Computed values

Calculations on ordered PtS0.75Se1.25 [Pm, monoclinic] with HSE06+D3 yield a volume per atom of 20.0 Å³ per atom.

Calculations on β-WP2(100) (d_slab = 6.3 Å) with GAM yield a workfunction of 4.86 eV.

Calculations on a neutral Si monovacancy in MoV2Si [Ama2, orthorhombic] (32-site supercell) with DFT-HSE06 yield a density of states within about 0.4 eV of the Fermi energy of 0.595 states/eV per atom.

With DFT-PBEsol, we obtain for HgSr2AsSb(100) [Cmc2_1, orthorhombic] (d_slab = 4.6 Å) an E_vac − E_VBM of 3.39 eV.

Calculations on Ir3Hf2Y2 [R-3m, rhombohedral] with MACE-MPA-0 (machine-learned potential) (remark: without LO-TO splitting) yield an ω_max(Γ) of 168 cm⁻¹.

With DFT-HSE06, we obtain for a neutral Cu monovacancy in Al2CuTi [P1, triclinic] (36-site supercell, all Δμ = 0 relative to the elemental phases) (remark: doubtful: it includes the strain energy of another functional's geometry) a ΔE_f of 1.34 eV.

With DFT-PBEsol, we obtain for Ag4Ga4Se7S [P1] an average electron effective mass of 0.06 m0.

Calculations on the (110) surface of Rb2PdF3Cl [Amm2] (8.9 Å film) with DFT-r2SCAN yield a conduction band minimum below the vacuum level of 3.15 eV.

Calculations on orthorhombic perovskite InYO3(001) (d_slab = 8.2 Å) with r²SCAN+D3(BJ) yield an E_vac − E_VBM of 6.12 eV.

Calculations on Ni5Pd2Co2 [C2/m, monoclinic] with PET-OMat-S (machine-learned potential) yield a formation enthalpy of 0.02 eV atom⁻¹.

With DFT-HSE06, we obtain for a neutral Li interstitial in Zn7Se5Te2 [R3m] (42-atom cell) a computed maximum gap around the Fermi energy of 1.131 eV and a computed HOMO-LUMO gap of 0.000 eV.

Calculations on Ga substituting for In (site 1 of 2) in In3Al2P5 [C2] (11.1% Ga) with DFT-HSE06 yield an a of 12.72 Å, a cell parameter along the b axis of 5.693 Å, a c of 8.993 Å, a ⟨d_NN⟩ (dopant site, 4-fold coordination) of 2.395 Å and a per-atom volume change ΔV/V_0 of -1.474 %.

Calculations on a Mn dopant on a Hg site in cinnabar-type HgSe (sublattice concentration 1/12) with PBEsol+SOC yield a M_tot per cell of 4.997 μ_B, a largest single-site spin moment (m_max) of 4.219 μ_B and a maximum on-site orbital magnetic moment (absolute value) of 0.017 μ_B.

Calculations on ordered HfSe1.25Te0.75 [Pm, monoclinic] with r²SCAN+rVV10 (remark: doubtful: the gap is so narrow that the bands may be crossed or inverted) yield a computed E_g^dir of 0.305 eV.

With DFT-HSE06, we obtain for Na3TeH [P6_3/mmc, hexagonal] a computed maximum gap around the Fermi energy of 3.393 eV and a computed HOMO-LUMO gap of 3.393 eV.

Calculations on an O dopant on a F site in Ag8SF6 [R-3, rhombohedral] (sublattice concentration 1/12) with DFT (LDA) (remark: doubtful: it includes the strain energy of another functional's geometry) yield an energy of substitution of 1.78 eV.

Calculations on a neutral vanadium monovacancy (site 4 of 7) in Pd3V13 [Amm2, orthorhombic] (supercell of 32 atoms, under vanadium-rich conditions) with vdW-DF3-opt1 (remark: doubtful: it includes the strain energy of another functional's geometry) yield a ΔE_f of 2.91 eV.

Calculations on AgIr3Sc4(11-20) [R-3m, rhombohedral] (d_slab = 11.4 Å) with DFT-PBEsol yield a surface energy σ of 1.63 J/m^2.

With DFT-HSE06, we obtain for neutral N at an interstitial site in Zn3Au2Nb [P4/mmm, tetragonal] (24-site supercell, all Δμ = 0 relative to the elemental phases) (remark: doubtful: it includes the strain energy of another functional's geometry) a ΔE_f of -0.46 eV.

Calculations on Zn2CuIrBa4 [P-6m2, hexagonal] with DFT-PBEsol yield a bulk modulus K of 19 GPa.

With HISS, we obtain for a neutral Al vacancy in Ag2AlTe3 [Cc] (36-atom cell) a density of states within about 0.4 eV of the Fermi energy of 0.427 states/eV per atom.

With rev-vdW-DF2, we obtain for Ni4Ru4WMo [Amm2, orthorhombic] a density of states within about 0.4 eV of the Fermi energy of 1.246 states/eV per atom.

With PET-MAD-S 1.6 (machine-learned potential), we obtain for Al2GaSc3N6 [Cm, monoclinic] a bulk modulus K of 157 GPa.

With DFT-PBEsol, we obtain for a neutral Te monovacancy (site 1 of 3) in ZnCd5Se3Te3 [P3m1, trigonal] (36-site supercell, all Δμ = 0 relative to the elemental phases) a ΔE_f of 2.18 eV.